DFT results

compound	symmetry	system	experiment	method	remark	result
ReSn2S2Se4	P3m1	-	-	rev-vdW-DF2	-	density of states N(E) averaged over approximately EF ± 0.2 eV 0.431 states/eV per atom
AlB4NSb4	R3m	at 5 GPa	-	rSCAN	-	density of states N(E) averaged over approximately EF ± 0.2 eV 0.234 states/eV per atom
W2VS4Te2	P3m1	-	-	optPBE-vdW	-	density of states N(E) averaged over approximately EF ± 0.2 eV 0.267 states/eV per atom; spin polarisation in the vicinity of the Fermi level -17.81 %; largest atomic spin magnetic moment 0.646 μ_B
InBi3Se2Te4	Imm2	-	-	r2SCAN	-	density of states N(E) averaged over approximately EF ± 0.2 eV 0.503 states/eV per atom
NbAu	P4/mmm	+2% biaxial strain in the (001) plane, other dimensions held	-	v2-sregTM	-	density of states N(E) averaged over approximately EF ± 0.2 eV 0.841 states/eV per atom; mean carrier speed at the Fermi energy 5.150 10⁵ m/s
TiCoNi2	P4/mmm	on the lattice of TiNi2Pd	-	LAK	doubtful	density of states N(E) averaged over approximately EF ± 0.2 eV 0.555 states/eV per atom; mean carrier speed at the Fermi energy 1.841 10⁵ m/s; spin polarisation in the vicinity of the Fermi level -74.27 %; largest atomic spin magnetic moment 1.564 μ_B
Sr4Al5La	P4/mmm	on the lattice of Sr4Mg5La	-	SOGGA	doubtful	density of states N(E) averaged over approximately EF ± 0.2 eV 0.672 states/eV per atom
Pd2Te	P63/mmc	-	-	optB88-vdW	-	density of states N(E) averaged over approximately EF ± 0.2 eV 0.600 states/eV per atom
tricobalt nitride	P6322	spins alternating (0001) planes	-	PBEsol	-	density of states N(E) averaged over approximately EF ± 0.2 eV 1.499 states/eV per atom; largest atomic spin magnetic moment 0.668 μ_B; E − E(FM start) 22.50 meV per Co atom
Pd2Au3AgIn3	P-62m	at 2.5 GPa	-	r2SCAN	doubtful	density of states N(E) averaged over approximately EF ± 0.2 eV 0.303 states/eV per atom
RuIr6Ni	P4/mmm	-	-	optB88-vdW	-	density of states N(E) averaged over approximately EF ± 0.2 eV 1.030 states/eV per atom
Sr2Fe4GeP3	Amm2	+2.25% shear strain between [100] and [010]	-	v2-sregTM	-	density of states N(E) averaged over approximately EF ± 0.2 eV 0.558 states/eV per atom
Hf2Pt6B	Fm-3m	on the lattice of Ti2Pt6B	-	r2SCAN	-	density of states N(E) averaged over approximately EF ± 0.2 eV 0.969 states/eV per atom
Sn3Ge2	Cm	+1.2% shear strain between [100] and [010]	-	HSE06	-	density of states N(E) averaged over approximately EF ± 0.2 eV 0.367 states/eV per atom
SrAu3Ga2	P6/mmm	-	-	rMS-RPBEl	-	density of states N(E) averaged over approximately EF ± 0.2 eV 0.430 states/eV per atom
C	I4/mmm	-	-	OFR2	-	density of states N(E) averaged over approximately EF ± 0.2 eV 0.410 states/eV per atom; mean carrier speed at the Fermi energy 7.833 10⁵ m/s
FeB-type MnB	Pnma	-1.5% uniaxial strain along [010]	-	PBEsol	-	density of states N(E) averaged over approximately EF ± 0.2 eV 0.622 states/eV per atom; spin polarisation in the vicinity of the Fermi level 34.00 %; largest atomic spin magnetic moment 1.822 μ_B; energy relative to the unstrained structure 2.618 meV/atom; longitudinal stress in uniaxial tension (+) or compression (−) -6.736 GPa
La4PdPS2	P2/m	-	-	HSE06	-	density of states N(E) averaged over approximately EF ± 0.2 eV 0.402 states/eV per atom
blue gold (AuIn2)	-	+1.8% shear strain between [001] and [110]	-	PBEsol	doubtful: the k-mesh, or the interpolation on it, may be too coarse	density of states N(E) averaged over approximately EF ± 0.2 eV 0.345 states/eV per atom; mean carrier speed at the Fermi energy 11.45 10⁵ m/s
Pt3S2Se2Te2	P3m1	+1.5% uniaxial strain along [11-20]	-	r2SCAN+rVV10	-	density of states N(E) averaged over approximately EF ± 0.2 eV 0.235 states/eV per atom; energy relative to the unstrained structure 1.745 meV/atom; longitudinal stress in uniaxial tension (+) or compression (−) 1.671 GPa
CoPt7	Fm-3m	-	-	r2SCAN+rVV10	-	density of states N(E) averaged over approximately EF ± 0.2 eV 0.985 states/eV per atom; spin polarisation in the vicinity of the Fermi level -8.23 %; largest atomic spin magnetic moment 2.355 μ_B
CoGaGe	P4/nmm	+2.4% biaxial strain in the (001) plane	-	BLYP	-	density of states N(E) averaged over approximately EF ± 0.2 eV 0.428 states/eV per atom; spin polarisation in the vicinity of the Fermi level 8.03 %; largest atomic spin magnetic moment 0.569 μ_B
CoPt2Cu3	Pmmm	+0.5% biaxial strain in the (001) plane	-	PBEsol	-	density of states N(E) averaged over approximately EF ± 0.2 eV 0.726 states/eV per atom; spin polarisation in the vicinity of the Fermi level -47.53 %; largest atomic spin magnetic moment 1.861 μ_B; local orbital moment on the most magnetic species 0.023 μ_B; energy relative to the unstrained structure 0.631 meV/atom; average in-plane normal stress (+ tensile, − compressive) 1.737 GPa
Ti5Ge2Si3	P2/m	at 4.5 GPa	-	r2SCAN	doubtful	density of states N(E) averaged over approximately EF ± 0.2 eV 0.474 states/eV per atom
Mn3Ge	P63/mmc	-	ordered moment = 2 μB (hexagonal, for Mn, neutron diffraction)	r2SCAN+SOC	-	density of states N(E) averaged over approximately EF ± 0.2 eV 0.787 states/eV per atom; largest atomic spin magnetic moment 1.894 μ_B; largest absolute orbital contribution to an atom's magnetic moment 0.016 μ_B
Fe5Pb	P-3m1	spins ferromagnetic	-	mBEEF	-	density of states N(E) averaged over approximately EF ± 0.2 eV 0.550 states/eV per atom; spin polarisation in the vicinity of the Fermi level -32.03 %; largest atomic spin magnetic moment 2.831 μ_B
Sn3CdO4	Amm2	-	-	r2SCAN+rVV10	-	density of states N(E) averaged over approximately EF ± 0.2 eV 0.033 states/eV per atom
Sc4ZrAg5	P4/mmm	-	-	PBEsol	-	density of states N(E) averaged over approximately EF ± 0.2 eV 0.949 states/eV per atom
Fe5Co2Pd	I-4m2	-	-	PBEsol	doubtful: the cells may differ in a second way, such as a distortion that only some of them made, so their differences needn't come from the stated change	density of states N(E) averaged over approximately EF ± 0.2 eV 0.954 states/eV per atom; spin polarisation in the vicinity of the Fermi level -56.21 %; largest atomic spin magnetic moment 2.670 μ_B
CeNi	Cmcm	-0.5% uniaxial strain along [010]	-	r2SCAN	-	density of states N(E) averaged over approximately EF ± 0.2 eV 2.001 states/eV per atom; mean carrier speed at the Fermi energy 1.666 10⁵ m/s
Ce2Ir3PdSi4	P-4m2	at 5 GPa	-	HSE12	-	density of states N(E) averaged over approximately EF ± 0.2 eV 0.371 states/eV per atom; spin polarisation in the vicinity of the Fermi level 6.16 %; largest atomic spin magnetic moment 0.953 μ_B
MoPt3Cu2	P4/mmm	+1% biaxial strain in the (001) plane	-	r2SCAN-L	-	density of states N(E) averaged over approximately EF ± 0.2 eV 0.637 states/eV per atom; energy relative to the unstrained structure 2.574 meV/atom; average in-plane normal stress (+ tensile, − compressive) 1.928 GPa